We ran r2SCAN on La2Ru4IrB4 (Fmmm) and found that its states at the Fermi level is 0.59 per eV per atom.

We ran r2SCAN on CeLa2N3 (C2/c) and found that its states at the Fermi level is 0.57 per eV per atom.

We ran r2SCAN on HfTiFe4 (F-43m) and found that its states at the Fermi level is 0.59 per eV per atom.

We ran r2SCAN on CeCoOs (Imma) and found that its states at the Fermi level is 1.07 per eV per atom.

We ran r2SCAN on Ag3Al6Ga (P-3m1) and found that its states at the Fermi level is 0.31 per eV per atom.

When Pd5Pt6Ag (Immm) is calculated with r2SCAN, the states at the Fermi level is 1.57 per eV per atom.

We ran r2SCAN on NiPdRhZr (Pmmm) and found that its states at the Fermi level is 0.65 per eV per atom.

We ran r2SCAN on InPd8Pt2 (C2/m) and found that its states at the Fermi level is 1.30 per eV per atom.

We ran r2SCAN on CoCr2Ni6 (Fmmm) and found that its states at the Fermi level is 1.02 per eV per atom.

When Mg2Ni7P4 (Pmn2_1) is calculated with r2SCAN, the states at the Fermi level is 0.50 per eV per atom.

We ran r2SCAN on Sr2Rh4PdSn3 (P-4m2) and found that its states at the Fermi level is 0.40 per eV per atom.

When Au10CaGa2 (Fmmm) is calculated with r2SCAN, the states at the Fermi level is 0.27 per eV per atom.

When AgIn3Ga (Cmce) is calculated with r2SCAN, the states at the Fermi level is 0.38 per eV per atom.

When BiCoLa3 (I4/mcm) is calculated with r2SCAN+rVV10, the states at the Fermi level is 0.55 per eV per atom.

We ran r2SCAN on V14CrIr (Cmmm) and found that its states at the Fermi level is 1.17 per eV per atom.

When CaIn4Rh (Cmcm) is calculated with r2SCAN, the states at the Fermi level is 0.42 per eV per atom.

We ran r2SCAN on PtRhVW (Pmmm) and found that its states at the Fermi level is 0.50 per eV per atom.

When AgAuLa2Zn4 (Amm2) is calculated with r2SCAN, the states at the Fermi level is 0.59 per eV per atom.

When FeIrMnSi (F-43m) is calculated with r2SCAN, the states at the Fermi level is 0.42 per eV per atom.

When As3Ni4Sr2Zn (P-4m2) is calculated with r2SCAN, the states at the Fermi level is 0.55 per eV per atom.

When AlMg6Y (Amm2) is calculated with r2SCAN, the states at the Fermi level is 0.53 per eV per atom.

When CuLi3P3 (C2/m) is calculated with r2SCAN, the states at the Fermi level is 0.18 per eV per atom.

When In2Mg7 (P-31m) is calculated with r2SCAN, the states at the Fermi level is 0.33 per eV per atom.

When Nb5RuTi2 (Pbam) is calculated with r2SCAN, the states at the Fermi level is 1.20 per eV per atom.

When BaNb2O6Ta2 (P4/mmm) is calculated with r2SCAN, the states at the Fermi level is 0.18 per eV per atom.

We ran r2SCAN on Ti4TaMo (C2/m) and found that its states at the Fermi level is 1.19 per eV per atom.

When EuNaS2 (R-3m) is calculated with r2SCAN, the states at the Fermi level is 0.63 per eV per atom.

We ran r2SCAN on TiW (Cmmm) and found that its states at the Fermi level is 1.13 per eV per atom.

When Hf3Zr3Pt4 (Pm) is calculated with r2SCAN, the states at the Fermi level is 0.93 per eV per atom.

When Co5Ti4W (P4/mmm) is calculated with r2SCAN, the states at the Fermi level is 0.54 per eV per atom.

When ordered BaPd2Sn1.5Ge0.5 (P-4m2) is calculated with r2SCAN, the states at the Fermi level is 0.54 per eV per atom.

We ran r2SCAN on BiSnTi6 (Pm-3) and found that its states at the Fermi level is 0.97 per eV per atom.